DFT results

[PBEsol+DMFT] Ba2MnO8P2 (space group C2/m), +1.6% biaxial strain in the (001) plane, other dimensions held: largest lasting moment of a d shell in the paramagnet = 4.859 μB, largest instantaneous moment of a d shell = 4.873 μB
[PBEsol+DMFT] Cs2NaNbOF5 (space group I4mm), +1% uniaxial strain along [110], other dimensions held: largest lasting moment of a d shell in the paramagnet = 0.977 μB, largest instantaneous moment of a d shell = 1.473 μB
[PBEsol+DMFT] rutile vanadium dioxide: largest lasting moment of a d shell in the paramagnet = 0.653 μB, largest instantaneous moment of a d shell = 1.572 μB, mass enhancement of the quasiparticles = 2.033
[PBEsol+DMFT] Mo2Se4Te2W (space group P3m1): largest lasting moment of a d shell in the paramagnet = 0.000 μB, largest instantaneous moment of a d shell = 1.771 μB